DFT results

crystal  space group  system  functional  result
CaPdSnGe  Cmc21  -  DFT-r2SCAN  mean density of states in a window of roughly ±0.4 eV centred on E_F 0.328 states/eV per atom; mixing enthalpy with respect to Cmcm CaPdSn2 and Cmcm CaPdGe2 17.29 meV atom⁻¹
YPd3AuB  P-31m, trigonal  neutral palladium antisite on the yttrium site (PdY) (18-fold site), 36-atom host supercell  DFT-HSE06  mean density of states in a window of roughly ±0.4 eV centred on E_F 0.282 states/eV per atom